DFT results

At the HSE06+D3(BJ) level, Ti_{In} (site 2 of 2) in ε-indium monoselenide (1 in every 16 substituted) shows a net spin magnetic moment per cell of 1 μB and a maximum atom-resolved spin moment of 0.909 μB.
According to r²SCAN+rVV10, Cl_{O} (6-fold site) in hexagonal perovskite Ru2LaBa3O9 (1 in every 18 substituted) has a net spin magnetic moment per cell of 5 μB and a maximum atom-resolved spin moment of 0.797 μB.
According to DFT (r2SCAN), C substituting for O (site 5 of 5) in Y2GeO5 (C2/c) (1 in 20) has a net spin magnetic moment per cell of 2 μB and a maximum atom-resolved spin moment of 1.042 μB.
At the r²SCAN+rVV10 level, As_{S} (site 1 of 3) in GaMnLa3S7 (P6_3) (1 in every 14 substituted) (remark: not the ground state) shows a net spin magnetic moment per cell of 9 μB and a maximum atom-resolved spin moment of 4.266 μB.
At the DFT (r2SCAN) level, Lu_{Ta} in wolframite-type scandium tantalate (x_Lu = 12.5%) shows a net spin magnetic moment per cell of 2 μB and a maximum atom-resolved spin moment of 0.685 μB.
At the DFT (LDA) level, Cd_{Ag} in AgCsTeS3 (P2_1/c) (1 in every 4 substituted) (remark: doubtful) shows a net spin magnetic moment per cell of 0.307 μB and a maximum atom-resolved spin moment of 0.025 μB.
According to r²SCAN+D4, neutral V_{In} in InBa3S4Cl (I4/mcm) (36-site supercell) has a net spin magnetic moment per cell of 1 μB and a maximum atom-resolved spin moment of 0.427 μB.
According to r²SCAN+D3(BJ)-ATM, Ti-site vanadium in TiAg2BaF8 (P2/m) (1 in every 4 substituted) has a net spin magnetic moment per cell of 1 μB and a maximum atom-resolved spin moment of 0.851 μB.
According to DFT (r2SCAN), Na_{Mg} in TiMg6O8 (Fm-3m) (1 in every 24 substituted) has a net spin magnetic moment per cell of 0.999 μB and a maximum atom-resolved spin moment of 0.079 μB.
At the HSE12 level, Br_{Cl} in Bi2EuO4Cl (P4/mmm) (1 in every 4 substituted) shows a net spin magnetic moment per cell of 24 μB and a maximum atom-resolved spin moment of 5.984 μB.
At the mTASK level, Ta substituting for Hf in K2PbHfSe4 (P2/m) (1 in 4) shows a net spin magnetic moment per cell of 1 μB and a maximum atom-resolved spin moment of 0.880 μB.
At the DFT (r2SCAN) level, neutral V_{O} in NiMgO3 (R-3) (40-site supercell) shows a net spin magnetic moment per cell of 2 μB and a maximum atom-resolved spin moment of 0.763 μB.